* clean tungsten (110) surface, reaction SiH2I2 → SiH2I* + I* at a full inhibitor layer of butanethiol (bound by BuSH → C4H9* + S* + ½ H2; 2.7 per nm²), less one molecule per cell,, 10 Pa gas pressure, 1.48 nm² cell: transition-state theory on rev-vdW-DF2//r2SCAN+rVV10 (remark: not checked against measurements; the product can fall back, so it assumes a further step that takes 1 s; with estimated vibrations) log10 of the net turnover frequency in s⁻¹ at 250 °C, neglecting competing reactions 0.4, log10 of the net turnover frequency in s⁻¹ at 400 °C, neglecting competing reactions 0.3, log10 of the net turnover frequency in s⁻¹ at 550 °C, neglecting competing reactions 0.3
* the aqueous cleavage of the Ge-Sn bond of GeF3-SnH3 (a cluster model of GeSn) by HF, 3 further explicit waters, etchant at 1 mol/L, associative path: LC-ωPBE-D3(BJ)/SMD//B3LYP-D4 (remark: this method missed its lab check) ΔG of the reactant complex vs. separated reactants (25 °C) 33.7 kJ mol⁻¹, relative Gibbs energy of intermediate 1 (adduct, 25 °C, separated reactants = 0) 36.1 kJ mol⁻¹, free energy of the second transition state (Ge–F bond formation and hydrogen transfer) with respect to the isolated reactants at 25 °C 77.2 kJ mol⁻¹, Gibbs free energy of the second intermediate (adduct) relative to the separated reactants at 25 °C 57.5 kJ mol⁻¹, Gibbs free energy of TS3 (Ge-Sn bond cleavage) relative to the separated reactants at 25 °C 201.2 kJ mol⁻¹, ΔG(INT3) vs. separated reactants (bond broken, new group on the center, 25 °C) 190.2 kJ mol⁻¹
* pseudomorphic Ir on Fe(100): PBEsol (remark: the same calculation in r2SCAN+rVV10 missed its lab check on wetting) ΔE per atom for adding monolayer 1 from unstrained bulk metal (< 0 for wetting) -0.04 eV, film growth energy per atom for monolayer 2, referenced to the relaxed bulk metal 0.31 eV, film growth energy per atom for monolayer 3, referenced to the relaxed bulk metal -0.07 eV, γ(1 ML/substrate) − γ(bare substrate), with μ_metal = E_bulk -0.08 J/m2, monolayer binding energy per adatom, relative to atoms in vacuum, for the first ML (> 0 if bound) 8.41 eV, energy per atom for the first ML to go subsurface, under the outermost substrate layer 0.02 eV
* α-cristobalite SiO2(101) with 4.9 single silanols per nm², reaction O-SiMe3* + Si2Cl6 → O-Si(SiCl3)Cl2* + SiMe3Cl (inhibitor's displacement; following O-H* + SiMe3(NMe2) → O-SiMe3* + HNMe2; the grafted Si is bonded to one O of the surface; SiCl3 = trichlorosilyl), 1.63 nm² cell: ωB97M-V//r2SCAN+rVV10 (remark: not checked against measurements) adsorption energy prior to reaction, negative for binding -0.71 eV, reaction energy from separated reactants to separated products -0.34 eV, reaction energy ΔE, separated reactants → adsorbed products (before desorption) -0.87 eV, energy required to desorb the gaseous product 0.53 eV
* reaction Mo((CH3)3CN)(N(CH3)2)* → Mo((CH3)3CN)* + N(CH3)2* on Mo/N-terminated β-Mo2N(001): r2SCAN+rVV10//rev-vdW-DF2 (remark: this method puts whole depositions too far uphill; the program warned about an electronic state) ΔrE for separately adsorbed species 1.24 eV
* amorphous oxide with a metal composition of In:Ga:Zn = 1:1:2, Zn atom (bonded to 4 O; 3.94 Å from the defect) at interstitial H (charge -1; as a hydroxyl; nearest metals In at 2.5 Å, In at 2.6 Å, In at 2.8 Å, Zn at 2.8 Å and Ga at 3.0 Å): r2SCAN (remark: such values missed their lab check; a learned potential made the glass; metals trap two of the electrons, and in HSE06 such forms are almost never as stable as charge +1; includes a lasting rearrangement of the glass) ⁶⁷Zn quadrupolar coupling constant C_Q 27.7 MHz, asymmetry parameter of the nuclear quadrupole interaction 0.36
* hexagonal Zr5Sn3N (P63/mcm), r2SCAN-relaxed structure: r2SCAN with spin–orbit coupling resistivity–mean free path product for transport along a, constant-λ approximation 32.9 ×10⁻¹⁶ Ω m², resistivity–mean free path product for transport along c, constant-λ approximation 18.4 ×10⁻¹⁶ Ω m², ρ0λ from the directionally averaged conductivity in the constant-mean-free-path approximation 26.1 ×10⁻¹⁶ Ω m²
* the reaction Ni(CH2CHCH2)(Cp)* + H* → Ni(Cp)* + CH3CHCH2* on Ni-terminated δ-Ni2Si(100) (axes b < a < c): r2SCAN+rVV10//rev-vdW-DF2 (remark: the same calculation in rev-vdW-DF2 missed its lab check; only an estimate, as no saddle converged) E_act vs. separately adsorbed reactants 0.82 eV
* gas-phase dissociative ionization e⁻ + SiMe2(CF3) → SiMe2 + CF3⁺ + 2 e⁻: ωB97M-V//ωB97X-D3(BJ) (remark: not checked against measurements) 0 K thermochemical threshold energy 11.55 eV
* bixbyite In2O3 (Ia-3), Ge on In's site next to interstitial F, charge +1, spin 1/2, on the In site with 6 O at a mean 2.18 Å, about C1 symmetry, nucleus: O with 1 Ge at 1.89 Å and 2 In at 2.29 to 2.37 Å, with the most spin: HSE06 (remark: a lower, rearranged state exists) p-projected spin magnetization within the atom's PAW sphere 0.671 electrons
* gaseous CH3CHNHCH2CH3: ωB97M-V//ωB97X-D3(BJ) (remark: not checked against measurements) adiabatic ionization energy 5.18 eV
* SiF2(ads) → SiF(ads) + F(ads) on Si-terminated NbSi2(10-12): RPBE//rev-vdW-DF2 Ea from the adsorbed reactant 0.60 eV, TS energy vs. gas-phase reactant -0.78 eV
* an isolated pair of neutral Be and S atoms, lowest electronic state found, classical scattering by the repulsive part of the potential, by centre-of-mass energy: scalar-relativistic MP2 (remark: not checked against measurements) momentum-transfer cross section at 100 eV 1.67 Å², momentum-transfer cross section at 300 eV 0.791 Å², momentum-transfer cross section at 1000 eV 0.311 Å², momentum-transfer cross section at 3000 eV 0.104 Å²
* non-crystalline GeO2, reaction Ge-O + H2O → Ge-OH + H-O of one molecule with one Ge-O bond, at a typical Ge–O–Ge linkage of 122°, breaking bond 1.75 Å, target Ge bonded to 4 O, leaving O to 2 Ge: transition-state theory on r2SCAN+rVV10 (remark: not checked against measurements; a learned potential made the glass; other bonds change too; the attacked bond doesn't fully break; no tunnelling or back reaction) log10 of the reaction rate per bond in s⁻¹ at 400 °C, in equilibrium with the gas at 1 bar -0.9, log10 of the reaction rate per bond in s⁻¹ at 900 °C, in equilibrium with the gas at 1 bar 1.6
* amorphous InGaZnO4 (cooled at 270 K/ps), O atom (neighbours Ga at 1.85 Å (which has 4 O), Ga at 1.96 Å (4 O), Zn at 2.00 Å (4 O); 2.29 Å from the defect) at an O vacancy (charge +2; the missing O was bonded to 1 In, 1 Ga and 1 Zn; nearest metals In at 1.9 Å, Zn at 2.0 Å, Ga at 2.5 Å, Ga at 3.1 Å and Ga at 3.3 Å), 1 eV broadening, energy scale calibrated to ZnO's measured peak: r2SCAN with a full core hole (remark: such values missed their lab check; a learned potential made the glass) rising-edge energy at 0.25 Mb in the O K-edge absorption spectrum 532.37 eV, spectral centroid Ec of the oxygen K-edge absorption in the range 528 to 548 eV 538.59 eV, X-ray absorption peak energy Ep (O K edge, 1st of 5 peaks) 534.5 eV, O K-edge XAS peak position (peak 2 of 5) 536.8 eV, O K-edge XAS peak energy E_peak (3rd of 5) 541.9 eV, 4th peak energy in O K-XANES (of 5 peaks) 544.6 eV
* cubic C (Fd-3m), tin on the carbon site at the undissociated 60° dislocation, Burgers vector 1/2⟨110⟩, line along ⟨110⟩, glide plane (111), core structure: glide set, with a 5/7 ring and its core atoms paired along the line, one defect per 10.1 Å of line: r2SCAN (remark: this method missed its lab check in Si) binding energy to the dislocation (positive = attractive) at a Fermi level 0.06 eV above the VBM 7.87 eV, binding energy to the dislocation (positive = attractive) at a Fermi level 3.38 eV above the VBM 8.85 eV
* amorphous In-Ga-Zn oxide (In:Ga:Zn = 2:1:2), Zn atom (bonded to 4 O; 3.58 Å from the defect) at an O vacancy holding one H (charge +1; as H on metal; the missing O was bonded to 3 In and 1 Zn; nearest metals Zn at 1.8 Å, In at 2.2 Å, In at 2.4 Å, In at 2.6 Å and In at 3.2 Å): r2SCAN (remark: not checked against measurements; a learned potential made the glass; without the cell's charged background, about 0.2 eV higher per unit of positive charge; with the core hole its sign may differ) initial-state ΔBE(Zn 1s) vs. the Zn mean in the defect-free film 0.09 eV, Zn 1s binding energy shift without final-state effects, relative to the same atom in the absence of the defect 0.04 eV
* non-crystalline HfO2 with 6.7 surface OH groups per square nanometer, reaction O-H* + Ru(tmm)(CO)3 → O-Ru(CO)3(tmm·H)* (Ru(tmm)(CO)3 = tricarbonyl(trimethylenemethane)ruthenium) at a full inhibitor layer of bis(dimethylamino)dimethylsilane (bound by SiMe2(NMe2)2 + H* → SiC4H12N* + C2H7N; 1.7 per nm²), A = 1.19 nm² per cell: rev-vdW-DF2//r2SCAN+rVV10 (remark: not checked against measurements; one patch of a glass that a learned potential made) apparent barrier (transition state vs. separated reactants) 1.78 eV, ΔE‡ (from the adsorbed state) 2.17 eV, change in transition-state energy due to the inhibitor (inhibited − uninhibited, most favorable site on each) 1.25 eV, adsorbed-product state energy with respect to the isolated reactants 1.31 eV
* Co(cyclo[CCHCHCHCH])(CO)2 adsorbed on Co/Si-terminated CoSi(100): optB88-vdW//rev-vdW-DF2 (remark: the same calculation in rev-vdW-DF2 missed its lab check; some starts fell apart, so it may be short-lived) formation energy taking Co(s), CH4(g), H2O(g) and H2(g) as the reference states 7.32 eV
* reaction HCl* + O* → OH* + Cl* on Si-terminated hexagonal MoSi2(10-11): optB88-vdW//rev-vdW-DF2 (remark: the same calculation in rev-vdW-DF2 missed its lab check) E_act vs. separately adsorbed reactants 0.29 eV
* clean (100) surface of TiN, reaction [C4H9O3P]H* + MoCl5 → [C4H9O3P]MoCl4* + HCl at a full inhibitor layer of butylphosphonic acid (bound by BuPO3H2 → PC4H10O3* + ½ H2; 5.6 per nm²), 10 Pa gas pressure, 1.78 nm² cell: transition-state theory on r2SCAN+rVV10 (remark: not checked against measurements; from a constrained structure, not a true saddle; the adsorbed precursor is ionized, so this holds only at about one per cell; the final products' energy is unknown; with estimated vibrations) log10 of the net turnover frequency in s⁻¹ at 250 °C, neglecting competing reactions -49.1, log10 of the net turnover frequency in s⁻¹ at 400 °C, neglecting competing reactions -38.7, log10 of the net turnover frequency in s⁻¹ at 550 °C, neglecting competing reactions -32.0
* Ca:HfO2 in the antipolar Pbca phase, 3.12 cation% Ca, with compensating V_O on 1.56% of O sites, +2% biaxial strain relative to the polar phase's (111) plane, lowest-energy orientation for this phase, one Hf31CaO63 SQS cell: HSE06 on r2SCAN+rVV10 geometries (remark: not checked against measurements) calculated VBM–CBM gap (counting any defect levels) 5.81 eV
* SiO2/Si0.75Ge0.25(001) system with the in-plane lattice parameter fixed to that of Si, Si atom (bonded to 4 Si at 2.33 to 2.36 Å; 2.1 Å into the Si0.75Ge0.25 from the interface) in a stack: r2SCAN ΔSCF on HSE06 geometries (remark: atoms' shifts narrowly missed their lab check; one small model of the interface; the alloy is an ordered stand-in; the frozen core made Si's shifts 12% too large in test molecules) ΔEB(Si 2p) referenced to the average line position inside the Si0.75Ge0.25 -0.31 eV
* OH-terminated α-Al2O3(0001) with a bridging-OH coverage of 15.3 per nm², reaction O-H* + W(NtBu)2(NMe2)2 → O-W(NtBu)2(NMe2)* + HNMe2 (first ligand exchange), A = 1.37 nm² per surface cell: rev-vdW-DF2//r2SCAN+rVV10 (remark: not checked against measurements; includes a rearrangement after desorption; other bonds change too) energy required to desorb the gaseous product -0.72 eV
* bare Mo(110) substrate, ordered monolayer of the amine C18H39N (R-NH2 → RNH2*, R = octadecyl): rev-vdW-DF2 (remark: this kind of calculation missed its lab check) energetically most favorable coverage on a per-molecule basis (out of 3.58, 4.09 and 4.77) 3.58 molecules/nm²
* antipolar orthorhombic (Pbca) HfO2 with Ce on 12.5% of the cation sites, with the dopants filling adjacent cation planes in turn, normal to the polar phase's c axis, Hf28Ce4O64 supercell, cell shape and volume relaxed to zero stress: HSE06 on r2SCAN+rVV10 geometries (remark: not checked against measurements) ΔE_HOMO relative to the polar Pca2_1 phase, aligned at the anions -0.11 eV, ΔE_CBM vs polar Pca21 phase (anion alignment) -0.01 eV
* the gas-phase reaction AlMe2(NHMe) → AlHMe2 + HN=CH2: transition-state theory on CCSD(T)//PBE0-D3(BJ) (remark: not checked against measurements; the saddle lies below the separated products) log10 of the HPL rate constant k∞ in s⁻¹ at 200 °C -6.3, log10 of the HPL rate constant k∞ in s⁻¹ at 300 °C -3.0, log10 of the HPL rate constant k∞ in s⁻¹ at 400 °C -0.6
* OH on clean GaN(10-10), not dissociated, surface concentration 1.01E14 cm-2: r2SCAN+rVV10 shortest O(adsorbate)-Ga(surface) bond length 1.79 Å, largest change in d(O–H) from the free to the adsorbed molecule -0.008 Å
* gaseous PdF4⁺, doublet, in loosely held pieces, cation of: palladium tetrafluoride: ωB97X-D3(BJ) (remark: a ground state's spin is unsure) shortest Pd–F interatomic distance 1.785 Å
* Nb_Mo in free-standing monolayer 2H-MoS2 under 2% biaxial compressive strain: HSE06 (remark: such sites, shapes and spins missed their lab check) M_tot (spin only, q = 0) 1 μ_B, nearest-neighbor distance of the Nb atom (to S) in the 0 charge state 2.40 Å, atomic charge of Nb by Bader partitioning, total charge 0 1.70 e, M_tot (spin only, q = -1) 0.0 μ_B, nearest-neighbor distance of the Nb atom (to S) in the -1 charge state 2.42 Å, atomic charge of Nb by Bader partitioning, total charge -1 1.68 e
* isolated neutral Cl–Tc atom pair, lowest state found, head-on (180° c.m. scattering), c.m. energies: scalar-relativistic PBE0 (remark: not checked against measurements) apsis of the collision at 1000 eV 0.550 Å, apsis of the collision at 3000 eV 0.3766 Å
* CCCC/Ir(211): r2SCAN+rVV10//rev-vdW-DF2 (remark: the same calculation in rev-vdW-DF2 missed its lab check) formation energy (reference species: CH4(g), H2(g)) 6.34 eV